Computed values

Formula	Symmetry	Functional	Result
MnTa2O6	P42/mnm	r²SCAN+U	hole eff. mass (ab plane) 4.3 m_e; hole effective mass along the c axis 5.2 m_e
ZnVP2O7	P-1	r²SCAN+U	mh* at 19° from [110] 21 m_e; hole mass 26° off the bc-plane normal 26 m_e
Au2(Se2O5)(SeO3)2	C2/c	r²SCAN	hole eff. mass (b direction) 2.6 m_e; hole mass 14° off the bc-plane normal 12 m_e; hole effective mass at 14° from the c axis 39 m_e
C40H26K2O8	C2/c	r²SCAN+rVV10	hole effective mass at 21° from the c axis 15 m_e; mh* at 19° from [101] 27 m_e
(NH4)2MnCl4·2H2O	I-42m	r²SCAN+U+rVV10	hole eff. mass (ab plane) 1.9 m_e
BaSrZnSe3	Pnma	r²SCAN+rVV10	hole effective mass along the c axis 0.71 m_e; hole effective mass along a 0.96 m_e; hole eff. mass (b direction) 3.5 m_e
BiCrCl6	C2	r²SCAN+U+rVV10	mh* at 2° from [101] 3.7 m_e; hole eff. mass (b direction) 8.3 m_e; mh* at 6° from [10−1] 12 m_e
CsRbGeBr4	I4mm	r²SCAN+rVV10	hole eff. mass (ab plane) 0.11 m_e